At the r2SCAN level, Cs2AgAuO2 in Amm2, no. 38 (periodic 2/2 multilayer) shows a hole mass (harmonic mean over directions) of 0.640 m_e.